Calculated properties

Task: estimate the r2SCAN result for CePd2Al8 in C2/m.
Answer: max. atomic-sphere spin moment m_s 0.95 μ_B

Task: estimate the r2SCAN result for Au2Al in Pnma.
Answer: imaginary dielectric function ε_2 (interband only) at 3 eV 13 and imaginary dielectric function ε_2 (interband only) at 5 eV 4.4

Task: estimate the HSE06 result for La2PtO4 in I4/mmm.
Answer: computed direct band gap 2.28 eV, computed E_g (with SOC) 0.62 eV and computed direct band gap with SOC 2.34 eV

Q: What does r2SCAN give for YbOs2P2 in I4/mmm?
A: The EFG tensor eigenvalue V_zz for P is 3.33 ×10²¹ V/m² and the EFG asymmetry (P) is 0.00.

Task: estimate the r2SCAN+rVV10 result for C16H12N2O2 in P-1.
Answer: energy separation between the two highest valence bands 0.15 eV

Task: estimate the r2SCAN result for LaPd4Sn12 in Im-3.
Answer: G 17.5 GPa, modulus of elasticity in tension 48.8 GPa, ν 0.40, crystallographic density D_x 7.83 g cm⁻³, incompressibility K 79.7 GPa and universal anisotropy index A^U 0.93

Q: What does r2SCAN give for Pt5As2 in C2/c?
A: The per-atom electron population of the occupied Pt(5d) states is 8.9, the occupied Pt 5d band center relative to the Fermi level is -3.57 eV, the per-atom electron population of the occupied As(4s) states is 1.7, the occupied As 4s band center relative to the Fermi level is -12.37 eV, the per-atom electron population of the occupied As(4p) states is 3.3 and the occupied As 4p band center relative to the Fermi level is -5.41 eV.

Task: estimate the r2SCAN+U+rVV10 result for CsCr(NH3)6(ClO4)2Cl2 in R-3.
Answer: magnetisation μ_0M 0.085 T